Computed values

Task: estimate the r²SCAN+U result for MnSr2TeO6 in I4/m, No. 87.
Answer: average net Bader charge per Sr atom 1.64 e, average net Bader charge per Mn atom 1.59 e, average net Bader charge per Te atom 3.38 e and average net Bader charge per O atom -1.38 e

Q: What does r2SCAN meta-GGA give for Ru3Mg3Ge2Si in P-62m, No. 189?
A: The average net Bader charge per Mg atom is 1.63 e, the average net Bader charge per Ru atom is -1.08 e, the average net Bader charge per Ge atom is -0.95 e and the average net Bader charge per Si atom is 0.26 e.

Task: estimate the r2SCAN meta-GGA result for Al7Pd4Ba3 in C2/m, No. 12.
Answer: average net Bader charge per Ba atom 1.18 e, average net Bader charge per Pd atom -2.23 e and average net Bader charge per Al atom 0.77 e

Q: What does r²SCAN+rVV10 give for C26H36N2O12Zn3 in P-1, No. 2?
A: The average net Bader charge per N atom is -1.36 e, the average net Bader charge per H atom is 0.06 e, the average net Bader charge per Zn atom is 1.38 e, the average net Bader charge per C atom is 0.45 e and the average net Bader charge per O atom is -1.27 e.

Q: What does r2SCAN meta-GGA give for Fe7Zr4Si6 in Im-3m, No. 229?
A: The average net Bader charge per Zr atom is 1.58 e, the average net Bader charge per Fe atom is -0.29 e and the average net Bader charge per Si atom is -0.72 e.

Q: What does r2SCAN meta-GGA give for Dy2Fe17C3 in R-3m?
A: The average net Bader charge per Dy atom is 1.68 e, the average net Bader charge per Fe atom is 0.05 e and the average net Bader charge per C atom is -1.42 e.

Task: estimate the r2SCAN meta-GGA result for Pt6TaY in P4/mmm, No. 123.
Answer: average net Bader charge per Y atom 1.81 e, average net Bader charge per Ta atom 1.88 e and average net Bader charge per Pt atom -0.62 e

Task: estimate the r²SCAN+rVV10 result for InCdAgS3 in Cm, No. 8.
Answer: average net Bader charge per Ag atom 0.42 e, average net Bader charge per Cd atom 0.93 e, average net Bader charge per In atom 1.34 e and average net Bader charge per S atom -0.90 e

Task: estimate the r²SCAN+rVV10 result for TaK3I2Cl6 in C2/m, No. 12.
Answer: average net Bader charge per K atom 0.86 e, average net Bader charge per Ta atom 2.62 e, average net Bader charge per I atom -0.79 e and average net Bader charge per Cl atom -0.60 e

Task: estimate the r2SCAN meta-GGA result for CuNi2MnN in P4/mmm, No. 123.
Answer: average net Bader charge per Mn atom 1.00 e, average net Bader charge per Ni atom 0.28 e, average net Bader charge per Cu atom -0.18 e and average net Bader charge per N atom -1.38 e

Q: What does r2SCAN meta-GGA give for Al4Au3AgBa2 in P-4m2, No. 115?
A: The average net Bader charge per Ba atom is 1.26 e, the average net Bader charge per Ag atom is -1.01 e, the average net Bader charge per Au atom is -2.23 e and the average net Bader charge per Al atom is 1.29 e.

Q: What does r2SCAN meta-GGA give for ScNiRhAu in Pmmm?
A: The average net Bader charge per Sc atom is 1.62 e, the average net Bader charge per Ni atom is -0.09 e, the average net Bader charge per Rh atom is -0.65 e and the average net Bader charge per Au atom is -0.87 e.